According to PBE, CdZnSeTe in R3m, no. 160 (-3.6% biaxial strain in the (10-10) plane) (remark: without LO-TO splitting) has a highest zone-center phonon frequency of 212 cm⁻¹.

At the HSE06@PBE level, GeSi11 in Cm, no. 8 shows a calculated smallest direct gap of 1.665 eV.

At the r2SCAN level, Mg2CdZnSe4 in P4/mmm (-2.25% biaxial strain in the (110) plane) shows a lattice constant a of 5.486 Å, a lattice constant c of 5.386 Å, a density of 5.560 g/cm³, a mean distance to the nearest neighbour of 2.693 Å, a shortest distance from Se to its first shell of neighbours of 2.693 Å and a longest distance from Se to its first shell of neighbours of 2.743 Å.

At the HSEsol level, Cu2CdSnO4 in C2/m, no. 12 (-1.5% biaxial strain in the (001) plane) shows a calculated smallest direct gap of 1.895 eV.